Simulation summary

Pb4Zr3TiO12 (PZT 75/25) (space group Pm, #6), (010) face by r²SCAN => surface energy σ 1.24 J m⁻²
intermetallic TiCrMn (space group Amm2, #38), (211) face by r²SCAN => surface energy σ 2.43 J m⁻²
intermetallic Ba3Ga2Al3 (space group P63/mmc, #194) by r²SCAN => ρ_calc 4.66 g/cm^3, signed distance to the hull of all other phases (positive above) -10 meV/atom, cohesion energy 3.25 eV per atom, N(E_F) 0.43 per eV per atom
triclinic magnesium pyroborate by r²SCAN => bulk modulus 129 GPa